Within r²SCAN, Lu₆Mn₂₃ in #225 is found to have a net moment of 1.19 μB per atom. Experiment gives it a saturation moment per atom of 0.317 μB.